Compound; Symmetry; System; Functional; Remark; Result
RhCl(PF3) + SiH4 → RhH(SiH3)Cl(PF3) (gas phase, oxidative addition); -; -; PBE0-D3(BJ) on a saddle from the learned potential OrbMol-v2; "not checked against measurements; DFT didn't confirm this saddle"; relative electronic energy of the singlet TS for step 2 of 2 (separated reactants taken as zero) -75.5 kJ mol⁻¹
H in the symmetric tilt Σ3(112)/[1-10] GB of fcc Al; -; most stable site, one solute atom per 0.78 nm²; r2SCAN meta-GGA; -; "solute-to-nearest-Al distance for the H solute 1.75 Å; H solute charge from Bader analysis -1.00 e; Voronoi polyhedral volume of the H solute atom 11.8 Å^3"
gaseous WF2Cl2⁺; -; doublet, cation of: dichlorodifluorotungsten; ωB97X-D3(BJ); -; "W partial atomic charge (Hirshfeld) 0.95 e; Hirshfeld charge on each F atom -0.08 e; Hirshfeld charge on each Cl atom 0.11 e; Hirshfeld spin population on the W atom 0.73; spin population (Hirshfeld) of each fluorine atom 0.03; spin population (Hirshfeld) of each chlorine atom 0.11"
unpassivated silicon (100) in the p(2×2) tilted-dimer structure; -; O atom (bonded to N, and to Si of the surface) of intact adsorbed Co(CO)3(NO), coverage 0.85 per nm²; r²SCAN ΔSCF on r²SCAN+rVV10 geometries; not checked against measurements; O 1s CLS in the initial-state approximation, relative to O bonded to N in isolated Co(CO)3(NO) molecules -2.06 eV
Co in place of one Ir atom 4.6 Å below the stepped Ir(211) surface; -; -; r²SCAN+rVV10 on rescaled rev-vdW-DF2 geometries; the same calculation in rev-vdW-DF2 missed its lab check on pure metals; substitution energy E_sub (Co from FM bulk Co, Ir to bulk Ir) 0.14 eV
one substitutional boron atom on the molybdenum sublattice 2.3 Å beneath the Mo/Si-terminated (110) facet of tetragonal-phase MoSi2; -; B relaxes off the site; r²SCAN+rVV10 on rescaled rev-vdW-DF2 geometries; "the same calculation in rev-vdW-DF2 missed its lab check on pure metals; metastable, as the impurity lies lower away from the site; reference state: metastable, as the impurity lies lower away from the site"; impurity segregation energy, E(this site) − E(same site type 4.6 Å deep) -0.96 eV
interstitial Ru atom in amorphous hydrogenated silicon carbonitride, a-SiCN:H, containing 39 at.% H; -; charge 0, mean over cells; r²SCAN+rVV10 on r²SCAN geometries; "not checked against measurements; the glass is a bond-switching model; an electronic state is unsure; a saddle is unconfirmed; a lower path may be missing"; migration barrier over 10 Å from the lowest-energy site 3.41 eV
SiC; P63mc; recoiling Si atom, 4H polytype, on one of the polytype's inequivalent sites, bonded to 4 C, 192-atom cell at 0 K, kicked along [0 1 -1 0.21], 68° from pointing at a bonded neighbour, on a line that passes 1.7 Å from the Si atom 2.6 Å ahead; r²SCAN molecular dynamics; "not checked against measurements; from the kinematics of one head-on collision with a free atom"; "kinematic threshold energy E_th of incident H ions for any lasting lattice damage 177 eV; kinematic threshold energy E_th of incident He ions for any lasting lattice damage 54.3 eV; kinematic threshold energy E_th of incident B ions for any lasting lattice damage 29.5 eV; kinematic threshold energy E_th of incident F ions for any lasting lattice damage 24.6 eV; kinematic threshold energy E_th of incident Ar ions for any lasting lattice damage 24.4 eV; kinematic threshold energy E_th of incident As ions for any lasting lattice damage 29.9 eV"
solid phase of Si2I6; -; molecular crystal, space group Pnma, 4 formula units per primitive cell; PBE0-D4//rev-vdW-DF2; "the same calculation in rev-vdW-DF2 missed its lab check on differences between like compounds; melting and decomposition are ignored"; "log10(p_vap/Pa) at 25 °C -7.5; log10(p_vap/Pa) at 150 °C -0.9; log10(p_vap/Pa) at 200 °C 0.8; log10(p_vap/Pa) at 250 °C 2.1; T_sub(P_vap = 1 Torr) 524 K"
P-site-doped InP (F-43m) with 6.1×10²⁰ Te atoms per cm³ (3.12% of that sublattice); -; periodic array of neutral dopants, at the undoped r2SCAN+rVV10 lattice, no spin-orbit coupling; LAK on r²SCAN geometries; the same calculation in HSE06 missed its lab check; computed ΔE_g (undoped host, same electron density, jellium background) -0.005 eV
InGaZnO4; P2/m; P on O's site, Ga and Zn ordered in rows, charge -1, on the O site with 1 Zn at 1.98 Å and 3 In at 2.15 to 2.17 Å; r2SCAN meta-GGA; such values missed their lab check, which had only other elements; "Zn 2p binding energy shift relative to defect-free bulk in the initial-state approximation (single atom 2.2 Å from the defect centre) 0.39 eV; initial-state E_B(defective) − E_B(pristine) for In 3d, averaged over 3 atoms 2.4 Å from the defect center -0.31 eV"
the aqueous reaction Si(OH)2(OSiH3)(CH=CH2) + H3PO4 → Si(OH)2(CH=CH2)(OP(O)(OH)2) + SiH3(OH); -; undissociated molecules at 1 mol/L in pure water, no explicit solvent; ωB97M-V/SMD//B3LYP-D4; checked against only a few measurements; "free energy of reaction ΔG_r (T = 25 °C) 9.6 kJ mol⁻¹; ΔE_elec of reaction 2.8 kJ mol⁻¹"